{"formula": "baddeleyite-type HfO₂", "case": "interstitial H next to Sn substituting for Hf, spin-polarized, total moment 0 μB at charge state -1 and 1 μB at charge state -2, not the lowest-energy structure but a metastable one at charge state -1", "xc": "r²SCAN", "remark": "one charge is never the lowest (negative U); the pair isn't bound at some charges; the host also self-traps holes; such barriers missed their lab check, and real ones can be far lower", "classical barrier to hole trapping by the defect in charge state -2, from configuration-coordinate curves [eV]": 2.00}